SiGe3 (space group P-4m2) | LDA (remark: without LO-TO splitting) | highest-frequency Γ mode without LO–TO splitting 400 cm-1
BiSrPbSbO$_{6}$ (space group F-43m) | vdW-DF-cx (remark: without LO-TO splitting) | highest-frequency Γ mode without LO–TO splitting 702 cm-1
Zn$_{3}$IrTa$_{4}$ (space group Pmmm) | r²SCAN (remark: without LO-TO splitting) | highest-frequency Γ mode without LO–TO splitting 227 cm-1
Pt16ZrBi (space group C2/m) | GGA-PBEsol (remark: without LO-TO splitting) | highest-frequency Γ mode without LO–TO splitting 206 cm-1
C$_{6}$Br$_{4}$S$_{4}$ (space group P2$_{1}$/c) | PET-MAD-S 1.6+D3(BJ) (machine-learned potential) (remark: without LO-TO splitting) | highest-frequency Γ mode without LO–TO splitting 1502 cm-1
Cd5Zn2Se2Te5 (space group R3m) | Stillinger-Weber (force field) (remark: without LO-TO splitting) | highest-frequency Γ mode without LO–TO splitting 284 cm-1
MoBaF$_{6}$ (space group R-3) | PET-OMat-S (machine-learned potential) (remark: without LO-TO splitting) | highest-frequency Γ mode without LO–TO splitting 607 cm-1
ZnAg$_{2}$La (space group C2/c) | PET-OMat-S (machine-learned potential) (remark: without LO-TO splitting) | highest-frequency Γ mode without LO–TO splitting 176 cm-1
C$_{8}$H$_{28}$F$_{10}$N$_{4}$O$_{2}$Ti$_{2}$ (space group P2$_{1}$/c), P = 2.5 GPa | GGA-PBEsol (remark: not the ground state; without LO-TO splitting) | highest-frequency Γ mode without LO–TO splitting 3361 cm-1
C$_{20}$H$_{10}$N$_{2}$ (space group P-1), P = 4.5 GPa | r2SCAN+D3(BJ) (remark: without LO-TO splitting) | highest-frequency Γ mode without LO–TO splitting 3273 cm-1
Cu$_{2}$NbTi$_{3}$ (space group P4/mmm) | PET-OMat-S (machine-learned potential) (remark: without LO-TO splitting) | highest-frequency Γ mode without LO–TO splitting 247 cm-1
Pb$_{2}$Cd$_{5}$S$_{6}$Se (space group R3m) | PET-OMat-S+D3(BJ) (machine-learned potential) (remark: without LO-TO splitting) | highest-frequency Γ mode without LO–TO splitting 282 cm-1
CdBa$_{2}$O$_{3}$ (space group I4/mmm) | SevenNet-l3i5 (machine-learned potential) (remark: without LO-TO splitting) | highest-frequency Γ mode without LO–TO splitting 477 cm-1
tetragonal TaNaO$_{3}$ (space group P4/mbm) | GGA-PBEsol (remark: without LO-TO splitting) | highest-frequency Γ mode without LO–TO splitting 909 cm-1
CuRu$_{2}$Ti$_{3}$ (space group P-3m1) | MACE-MPA-0 (machine-learned potential) (remark: without LO-TO splitting) | highest-frequency Γ mode without LO–TO splitting 248 cm-1
Pb$_{3}$H$_{4}$Br$_{2}$ (space group P-3m1) | LDA (remark: without LO-TO splitting) | highest-frequency Γ mode without LO–TO splitting 789 cm-1
α-CdUO$_{4}$, +4.5% biaxial strain in (0001), no Poisson relaxation | r²SCAN (remark: without LO-TO splitting) | highest-frequency Γ mode without LO–TO splitting 642 cm-1
Zr$_{3}$MgAs (space group Pm-3m) | MACE-MPA-0 (machine-learned potential) (remark: without LO-TO splitting) | highest-frequency Γ mode without LO–TO splitting 360 cm-1
Ti2Ni7 (space group Fmmm) | EAM (force field) (remark: without LO-TO splitting) | highest-frequency Γ mode without LO–TO splitting 419 cm-1
Hf$_{5}$TeS$_{3}$ (space group Cm) | PET-MAD-S 1.6 (machine-learned potential) (remark: without LO-TO splitting) | highest-frequency Γ mode without LO–TO splitting 299 cm-1
Al$_{3}$CoAg$_{2}$ (space group P4/mmm) | MACE-MPA-0 (machine-learned potential) (remark: without LO-TO splitting) | highest-frequency Γ mode without LO–TO splitting 334 cm-1
CdAu$_{2}$GeS$_{4}$ (space group I-42m) | r²SCAN (remark: without LO-TO splitting) | highest-frequency Γ mode without LO–TO splitting 348 cm-1
AuScSrSe$_{3}$ (space group P2$_{1}$/m) | PET-OMAD-S (machine-learned potential) (remark: without LO-TO splitting) | highest-frequency Γ mode without LO–TO splitting 254 cm-1
TiFe$_{2}$Ag$_{2}$Se$_{6}$ (space group P-31m) | MACE-MPA-0 (machine-learned potential) (remark: doubtful: it relaxed to a cell whose proportions differ from the given one's by over 8%; without LO-TO splitting) | highest-frequency Γ mode without LO–TO splitting 199 cm-1